Calculated properties

crystal & space group & functional & bulk modulus K [GPa] \\
\hline
Cd$_{2}$Zn$_{2}$S$_{3}$Se & Pmm2 & PET-MAD-S 1.6 (machine-learned potential) & 64 \\
Hg$_{4}$Se$_{2}$STe & Amm2 & Stillinger-Weber (force field) & 52 \\
strontium palladium aluminum silicide SrPdAlSi$_{2}$ & I$\bar{4}$m2 & PBEsol & 96 \\
intermetallic LaSc$_{2}$Zn & P4mm & PET-OMat-S (machine-learned potential) & 47 \\
cesium rubidium telluride CsRbTe & F$\bar{4}$3m & PBEsol & 12 \\
LaYPd2 & P4/mmm & PET-OMat-S (machine-learned potential) & 77 \\
LaIrH6 & R-3m & vdW-DF3-opt1 & 76 \\
intermetallic Nb$_{3}$Ru$_{6}$Mn$_{2}$Fe & Immm & PET-OMat-S (machine-learned potential) & 221 \\